Simulation summary

At the r²SCAN level, a vacant Si site near the interface of SiO<sub>2</sub> on 4H-SiC(1-100) (1.0 Å into the 4H-SiC from interface 1, at a site bonded to 3 C + 1 O) (remark: one site in one model; the defect moves or rebonds away from this site; includes a wider rearrangement of the stack; its rebonding leaves an atom further out short of a bond; not converged with the cell's size; the same calculation in HSE06 missed its lab check) shows a Hubbard U of the defect level, U_eff, with q = -1 as the middle charge state of 1.57 eV and a Hubbard U of the defect level, U_eff, with q = -2 as the middle charge state of -0.17 eV.